Simulation summary

Within BLYP, cubic perovskite KPbBr3 is found to have a computed Eg of 1.74 eV. GaAlN2 [P3m1] was studied in HSE06, where its computed Eg equals 4.23 eV. Within PBEsol, LiBiZr2Se6 [No. 25] (at 2 GPa) is found to have a computed Eg of 0.29 eV. Ti8Si5Ge3 [Cm] (at 4 GPa) was studied in revTPSS, where its computed Eg equals 0.00 eV.